CsMnH$_{3}$ (cesium manganese hydride) [P6$_{3}$/mmc] was studied in an independent-particle absorption spectrum (r2SCAN, shifted to HSE06's gap), where its theoretical absorption onset relative to the band gap equals 0.28 eV, its refractive-index anisotropy at 589 nm equals 0.278 and its real refractive index (589 nm) equals 2.02.

Within an independent-particle absorption spectrum (r2SCAN, shifted to HSE06's gap), NaInO$_{2}$ (sodium indium oxide) [R$\bar{3}$m] is found to have a theoretical absorption onset relative to the band gap of 0.49 eV, a refractive-index anisotropy at 589 nm of 0.076 and a real refractive index (589 nm) of 1.88.

cubic CsFeO$_{2}$ was studied in r2SCAN+U, where its theoretical absorption onset relative to the band gap equals 0.05 eV, its refractive-index anisotropy at 589 nm equals 0.000 and its real refractive index (589 nm) equals 2.05.

Cu2Al2Se3S [C2] was studied in an independent-particle absorption spectrum (r2SCAN, shifted to HSE06's gap), where its theoretical absorption onset relative to the band gap equals 0.18 eV.

chalcopyrite AgGaS$_{2}$ was studied in an independent-particle absorption spectrum (r2SCAN+rVV10, shifted to HSE06's gap), where its theoretical absorption onset relative to the band gap equals 0.14 eV, its refractive-index anisotropy at 589 nm equals 0.041 and its real refractive index (589 nm) equals 2.61. Experimentally, it has a size of the birefringence of 0.053 (single crystal, negative (ne < no)) and a refractive index of 2.4 (chalcopyrite).

NdCuTe2 [P21/c] was studied in an independent-particle absorption spectrum (r2SCAN, shifted to HSE06's gap) (remark: 4f levels left out), where its theoretical absorption onset relative to the band gap equals 0.06 eV, its refractive-index anisotropy at 589 nm equals 0.224 and its real refractive index (589 nm) equals 3.99.

Within an independent-particle absorption spectrum (r2SCAN, shifted to HSE06's gap), LuMoO$_{4}$ (lutetium molybdenum oxide) [C2/c] is found to have a theoretical absorption onset relative to the band gap of 0.44 eV, a refractive-index anisotropy at 589 nm of 0.219 and a real refractive index (589 nm) of 2.36.

Within r2SCAN meta-GGA, Li$_{2}$Ta$_{4}$O$_{11}$ (lithium tantalum oxide) [R$\bar{3}$c] (gap: own, wavelength: 589, thickness: 500) is found to have a theoretical absorption onset relative to the band gap of 0.22 eV, a theoretical Kane parameter E$_{p}$ for the transition across the lowest direct bandgap of 0.18 eV, a real refractive index (589 nm) of 2.15 and a refractive-index anisotropy at 589 nm of 0.077.